First-principles data

When the gas-phase dissociative ionization e⁻ + PH2(NHtBu) → PH2 + NHtBu⁺ (rearranged) + 2 e⁻ is calculated with PBE0-D3(BJ)//ωB97X-D3(BJ) (remark: not checked against measurements), the 0 K thermochemical limit for the reaction is 7.89 eV.

We ran PBEsol + Boltzmann transport with a constant relaxation time on La3Se4 (I-43d, #220) (crystal structure from r2SCAN) (remark: the same calculation in r2SCAN missed its lab check on Hall coefficients for a constant mean free path; without dispersion, so weakly bound layers or chains may lie too far apart) and found that its ordinary RH (295 K, B → 0) is -12.6 ×10⁻¹⁰ m³/C.

We ran CCSD(T)//ωB97X-D3(BJ) on the dissociative (e,2e) reaction of gas-phase CuClBr leading to neutral CuBr and the Cl⁺ ion (remark: not checked against measurements) and found that its 0 K thermochemical limit for the reaction is 15.37 eV.

We ran B2GP-PLYP-D3(BJ)//ωB97X-D3(BJ) on the dissociative (e,2e) reaction of gas-phase CClI leading to neutral CI and the Cl⁺ ion (remark: this method's mean absolute error is over its lab check's limit) and found that its 0 K thermochemical limit for the reaction is 16.21 eV.

We ran harmonic transition-state theory on RPBE//rev-vdW-DF2 on the reaction N2H4* → NH2NH* + H* on Rh(211) and found that its log10 of the forward rate coefficient in s⁻¹ at 200 °C is 6.2, its log10 of the forward rate coefficient in s⁻¹ at 300 °C is 7.4, its log10 of the forward rate coefficient in s⁻¹ at 400 °C is 8.3, its log10 kb (s⁻¹ per site, unit coverages) at 300 °C is 4.8 and its log10 of the probability of reaction per surface impingement from the gas at 300 °C is -1.9.

When the gas-phase dissociative ionization e⁻ + 1,4-C6H4F2 → C6H3F2 (SMILES Fc1[c]cc(F)cc1) + H⁺ + 2 e⁻ (parent molecule: 1,4-difluorobenzene) is calculated with r2SCAN-D4//ωB97X-D3(BJ), the 0 K thermochemical limit for the reaction is 18.29 eV.

We ran r2SCAN ΔSCF on r2SCAN+rVV10 geometries on an O atom (bonded to H and C, and to Zr of the surface; donating an H bond to O) of intact adsorbed iPrOH on bare, unpassivated (-111) surface of the monoclinic polymorph of ZrO2 (0.75 nm⁻² coverage) (remark: not checked against measurements) and found that its core-level O 1s binding-energy shift (relative to O bonded to H and C in gaseous iPrOH) is -0.94 eV, its initial-state part of the O 1s shift (relative to O bonded to H and C in gaseous iPrOH) is 1.23 eV and its final-state (screening) part of the O 1s shift (relative to O bonded to H and C in gaseous iPrOH) is -2.17 eV.

When the fluorinated (110) surface of rutile SnO2, with initial terminal and bridging F coverages of 4.7 and 4.7 nm⁻², respectively, after substituting 2 F for each of 2.3 O per nm² (1.29 nm² supercell) is calculated with RPBE//r2SCAN+rVV10 (remark: a rebuilt layer, which a real surface needn't reach; sensitive to the slab's thickness), the vacuum level offset between the modified and unmodified surfaces (modified minus unmodified), referenced to the bulk-like region of the slab is 0.34 eV.

When one indium atom incorporated on the cobalt sublattice of CoSi at 0.1 Å below the Co/Si-terminated (100) face (In moves off-site on relaxation) is calculated with rev-vdW-DF2, the vertical offset of In above the highest atoms of the clean substrate is 1.31 Å, the deviation of the indium atom from the regular lattice position is 1.40 Å, the shortest In–Si distance is 2.82 Å, the shortest In–Co distance is 3.17 Å, the Bader charge on In is 0.35 e and the maximum relaxation distance of any host atom is 0.16 Å.

When WO2F2* on W(110) is calculated with rev-vdW-DF2 (remark: this method missed its lab check on binding energies), the adsorption free energy in the harmonic approximation at 200 °C and 10 Pa is -2.36 eV, the adsorption free energy in the harmonic approximation at 300 °C and 10 Pa is -2.08 eV and the adsorption free energy in the harmonic approximation at 400 °C and 10 Pa is -1.81 eV.

We ran r2SCAN on r2SCAN+rVV10 geometries on a Zr atom (bonded to 4 Cl, and to O and Ru of the surface) of intact adsorbed ZrCl4 on Ru(0001), with a quarter layer of O in hcp hollows (2×2) (coverage 0.99 per nm²) and found that its ground-state Bader charge of Zr is 2.31 e, its Bader charge of Zr with the core hole (hole charge included) is 2.02 e and its gain in QTAIM electron population of the adsorbate due to the core hole (exaggerates the charge transfer) is 1.09.

When Pt diffusion along the Σ5 (310)[001] symmetric tilt grain boundary in fcc Cu is calculated with DFT (r2SCAN) (remark: this method missed its lab check), the migration energy of the Pt–vacancy pair on Cu sites along [001] is 0.89 eV, the migration energy of the Pt–vacancy pair on Cu sites along [1-30] is 1.08 eV, the migration activation energy Em of interstitial(cy) Pt parallel to [001] is 1.08 eV and the migration activation energy Em of interstitial(cy) Pt parallel to [1-30] is 1.18 eV.

When [Ba(C2H4O7P2)(H2O)6]²⁻ in aqueous solution (distorted capped square antiprismatic, singlet, ligand bound by 3 phosphoryl O, protonated at alcohol O; ligand, in any protonation state: 1-hydroxyethane-1,1-diphosphonate) is calculated with ωB97M-V/SMD//B3LYP-D4 with no outer waters, the intrinsic atomic orbital (IAO) charge of the Ba atom is 1.81 e, the intrinsic atomic orbital charge on the 1-hydroxyethane-1,1-diphosphonate ligand is -3.69 e, the average H2O ligand charge (IAO) is -0.02 e and the maximum hydrogen IAO charge is 0.424 e.

When Al6Re (Cmcm) (averaged over orientations, single crystal with fully diffuse surfaces) is calculated with PBEsol + a Boltzmann size-effect model (remark: not checked against measurements; its bulk resistivity comes from a calculation that missed its lab check), the film resistivity ρ at t = 5 nm, T = 295 K is 88.7 micro-ohm cm, the film resistivity ρ at t = 10 nm, T = 295 K is 71.0 micro-ohm cm, the film resistivity ρ at t = 20 nm, T = 295 K is 61.8 micro-ohm cm and the film resistivity ρ at t = 50 nm, T = 295 K is 56.4 micro-ohm cm.

We ran a collision-limit estimate on ωB97M-V//PBE0-D3(BJ) on the gas-phase reaction BMe2I → BMe2 + I (remark: not checked against measurements) and found that its log₁₀ of the upper-bound high-pressure-limit rate coefficient in s⁻¹ at 200 °C is -22.1, its log₁₀ of the upper-bound high-pressure-limit rate coefficient in s⁻¹ at 300 °C is -15.3 and its log₁₀ of the upper-bound high-pressure-limit rate coefficient in s⁻¹ at 400 °C is -10.6.

We ran B2GP-PLYP-D3(BJ)//ωB97X-D3(BJ) on gaseous LuH2 (name: lutetium dihydride) (remark: not checked against measurements) and found that its vertical ionization energy is 6.47 eV, its IE_ad is 6.40 eV, its EA_vert is 0.76 eV, its AEA is 0.84 eV and its anion vertical electron detachment energy (VEDE) is 0.92 eV.